First-principles data

Compound  Case  Method  Remark  log10 of the probability of reaction per impinging gas molecule at 300 °C, provided the layer does not block it
reaction Ru(C6H6)(tmm)* → Ru(tmm)* + C6H6* on Ru(0001) precovered with 10.1 H per nm²  1.59 nm² cell, tmm: trimethylenemethane  harmonic transition-state theory on rev-vdW-DF2  this method missed its lab check on clean surfaces' barriers; the search may have missed a lower arrangement of the layer; any barrier to entering the layer is left out; DFT didn't follow the whole path; may be too fast, as any rise to the separated fragments isn't counted  -0.5
bond-breaking step CH3OH* → CH3O* + hydrogen adatom on molybdenum (110) with a preadsorbed CO density of 7.1 nm⁻²  A = 1.12 nm²  harmonic transition-state theory on RPBE//rev-vdW-DF2  the barrier may be too high, as the path starts above the reactants' lowest state; any barrier to entering the layer is left out  -4.3
the reaction Ir(C2H4)2(acac)* → Ir(C2H4)2* + acac* on Ir(211) precovered with 7.7 O per nm²  1.82 nm² cell, acac: acetylacetonate  harmonic transition-state theory on RPBE//rev-vdW-DF2  the barrier may be too high, as the path starts above the reactants' lowest state; only an estimate, as no saddle converged; may be too fast, as any rise to the separated fragments isn't counted  -31.8
reaction Rh(CH2CHCHCH2)(Cp)* → Rh(CH2CHCCH2)(Cp)* + H* on Rh(111) precovered with 10.2 O per nm²  A = 1.57 nm²  harmonic transition-state theory on rev-vdW-DF2  this method missed its lab check on clean surfaces' barriers; any barrier to entering the layer is left out; may be too fast, as any rise to the separated fragments isn't counted  -0.4